Simulation summary

## SiO2 (Fddd), -0.5% [100] uniaxial strain
DFT-PBEsol results
lattice constant a: 4.715 Å
lattice constant b: 9.487 Å
lattice constant c: 14.84 Å
density: 2.405 g/cm³
mean distance to the nearest neighbour: 1.616 Å
shortest distance from O to its first shell of neighbours: 1.610 Å
expt.: unstrained SiO2 (phase not stated): density 2.6 g/cm³ (not fused silica)

## CrMoSi2 (P2_1), (100) biaxial strain, ε = -0.8%
DFT (r2SCAN) results
lattice constant a: 4.746 Å
lattice constant b: 4.696 Å
lattice constant c: 4.684 Å
density: 6.495 g/cm³
mean distance to the nearest neighbour: 2.356 Å
shortest distance from Cr to its first shell of neighbours: 2.312 Å

## ordered Hf0.5Ti0.5Si (P2_1/m)
DFT-PBEsol results
lattice constant a: 5.099 Å
lattice constant b: 3.685 Å
lattice constant c: 6.673 Å
density: 7.485 g/cm³
mean distance to the nearest neighbour: 2.516 Å
β of the conventional cell: 91.03 °

## ordered W0.5Mo0.5S0.75Se1.25 (P3m1)
PBE+D3(BJ) results
lattice constant a: 3.228 Å
lattice constant c: 24.97 Å
density: 7.743 g/cm³
mean distance to the nearest neighbour: 2.469 Å
shortest distance from Mo to its first shell of neighbours: 2.408 Å
longest distance from Mo to its first shell of neighbours: 2.526 Å

## ordered Si0.5Sn0.5 (Pmma)
DFT-PBEsol results
lattice constant a: 4.154 Å
lattice constant b: 4.249 Å
lattice constant c: 6.028 Å
density: 4.582 g/cm³
mean distance to the nearest neighbour: 2.508 Å
shortest distance from Si to its first shell of neighbours: 2.427 Å

## ordered Ga0.25Al0.75As (P-3m1), (11-20) biaxial strain, ε = -2.4%
DFT-PBEsol results
lattice constant a: 3.705 Å
lattice constant c: 11.80 Å
density: 5.203 g/cm³
mean distance to the nearest neighbour: 2.585 Å
shortest distance from As to its first shell of neighbours: 2.576 Å
longest distance from As to its first shell of neighbours: 2.679 Å

## wurtzite BeO (P63mc), +1% biaxial strain in the (0001) plane
DFT-PBEsol results
lattice constant a: 2.723 Å
lattice constant c: 4.361 Å
density: 2.966 g/cm³
mean distance to the nearest neighbour: 1.654 Å
shortest distance from Be to its first shell of neighbours: 1.654 Å
longest distance from Be to its first shell of neighbours: 1.658 Å
expt.: unstrained BeO (P63mc): density 3.02 g/cm³ (theoretical density); unstrained BeO (hP4, P63mc): a = 2.7 Å

## ordered Hf0.5Zr0.5MoN2 (Pmm2), (001) biaxial strain, ε = +2%
DFT (r2SCAN) results
lattice constant a: 3.057 Å
lattice constant b: 5.677 Å
lattice constant c: 5.141 Å
density: 9.635 g/cm³
mean distance to the nearest neighbour: 2.219 Å
shortest distance from N to its first shell of neighbours: 2.201 Å